First-principles data

Crystal; Symmetry; Case; Theory; E_form [eV atom⁻¹]; lab value
monoclinic La6Pd7Bi6; #8; NM calculation; r²SCAN; -1.02; -
KSbF6; R-3; -; PBE0; -2.66; -
tetragonal K5Mn6Sb4As2; #139; -; GGA-PBE; -0.24; -
rhombohedral La2MgTiO6 (lanthanum magnesium titanate); #148; -; r²SCAN; -3.56; -
orthorhombic LiCuMn3S4; #50; -; GGA-PBE; -0.67; -
tetragonal Li2CaCO4; #121; -; r²SCAN; -2.22; -
Cs2KYCl6; Fm-3m; -; r²SCAN; -2.48; -
trigonal Sr(IO3)2 (strontium iodate); #165; -; r2SCAN+rVV10; -1.12; Sr(IO3)2 (P-1): formation enthalpy = -1019.2 kJ/mol (298 K)
BaZr(BO3)2; P63/m; -; r2SCAN+rVV10; -3.21; -
tetragonal Li2CaF4; #129; -; r²SCAN; -3.58; -
K2Fe4O7; P-31m; -; r2SCAN+rVV10; -1.80; -
orthorhombic K2AsO2(N3); #40; -; r2SCAN+rVV10; -0.87; -
Sr2NiIr3; P63/mmc; -; r²SCAN; -0.22; -
tetragonal Co2AsO6; #136; -; GGA-PBE; -1.01; -
hexagonal CaCuSc(CN2)3; #173; -; r2SCANh; -0.65; -
orthorhombic CaNp2B6; #65; -; r²SCAN; -0.37; -
rhombohedral LiCu4As2; #166; -; r²SCAN; -0.18; -
orthorhombic RbAsO2 (rubidium metaarsenite); #72; -; r2SCAN+rVV10; -1.65; -
tetragonal Ni3Zn2Al; #123; -; r²SCAN; -0.39; -
monoclinic SrLa3Co2O8; #8; -; r2SCAN+U; -2.90; -
Ir2ZnSn2; P-3m1; -; r²SCAN; -0.23; -
RuNbO4; I41md; -; r²SCAN; -2.12; -
Heusler Co2HfAl; -; -; r²SCAN; -0.55; -
orthorhombic YTl2; #74; -; r²SCAN; -0.27; -